Simulation summary

1. monoclinic HfO2 [P21/c], Al_Hf-N_O associate, charge +3, spin 1/2, on the O site with 3 Hf at a mean 2.08 Å, about C1 symmetry, nucleus: O with 1 N at 1.35 Å and 2 Hf at 2.16 to 2.29 Å, 1.35 Å from the atom with the most spin: HSE06 hybrid DFT isotropic ¹⁷O hyperfine coupling a -11.1 MHz, axial ¹⁷O hyperfine coupling b (A∥ = a + 2b) -20.6 MHz, quadrupole coupling eQVzz/h of ¹⁷O -12.8 MHz, field-gradient asymmetry η 0.57, net spin on the atom (in its Voronoi cell) 0.108 electrons, net s spin on the atom (in its PAW sphere) 0.002 electrons
2. low quartz (SiO2), Ga_Si-P_Si associate, charge -1, spin 1/2, about C1 symmetry, nucleus: O with 2 Si at 1.62 Å, 4.13 Å from the atom with the most spin: r2SCAN on HSE06 geometries (remark: this charge is never the stable one; in a test radical the isotropic part was over 25% off the all-electron value) isotropic ¹⁷O hyperfine coupling a -6.79 MHz, axial ¹⁷O hyperfine coupling b (A∥ = a + 2b) -1.91 MHz